Formula & Symmetry & Case & Theory & Remark & Result \\
\hline
Cd2Mg2S3Te & Cm, #8 & - & GGA-PBEsol & doubtful & directionally averaged hole effective mass (harmonic mean) 0.405 m_0 \\
Ca3MgN6Nb2 & P1, #1 & - & optB88-vdW & - & directionally averaged hole effective mass (harmonic mean) 0.659 m_0; excess enthalpy over a mechanical mixture of C2/c Ca2NbN3 and C2/c Mg2NbN3 21.47 meV per atom \\
LiCrBr4 & P2/m & sheet, 1 layer & HISS & - & directionally averaged hole effective mass (harmonic mean) 0.920 m_0; largest local magnetic moment (spin contribution) 3.049 μ_B \\
MgO4Os & Cmmm, #65 & - & r2SCAN+D3(BJ) & - & directionally averaged hole effective mass (harmonic mean) 1.389 m_0 \\